Simulation summary

According to SevenNet-0 (machine-learned potential), Sr2Mn2ZnAs3 (I4mm, #107) (remark: not the ground state) has a minimum optical phonon frequency ω_min at the Γ point (imaginary modes negative) of -144.3 cm-1.
According to PET-MAD-S 1.6 (machine-learned potential), In3Ga5P8 (P3m1, #156) has a minimum optical phonon frequency ω_min at the Γ point (imaginary modes negative) of 31.52 cm-1.
According to Stillinger-Weber (force field), CdZn4S5 (R3m, #160) has a minimum optical phonon frequency ω_min at the Γ point (imaginary modes negative) of 46.93 cm-1.
At the PET-OMat-S (machine-learned potential) level, Sn2GeSeTe2 (P3m1, #156) shows a minimum optical phonon frequency ω_min at the Γ point (imaginary modes negative) of 43.16 cm-1.